First-principles data

Formula & Functional & Remark & Conduction band offset Ec(GaAs₀.₃₇₅Sb₀.₆₂₅) − Ec(Ge₀.₉₃₇₅Sn₀.₀₆₂₅) [eV] \\
\hline
GeSn (6.25% Sn)/GaAsSb (62.5% Sb) heterojunction, (110) orientation, at the in-plane lattice constant of In₀.₃₂₅Ga₀.₆₇₅As & HSE06 with spin–orbit coupling & this method failed a lab check: barrier for electrons & 0.483 \\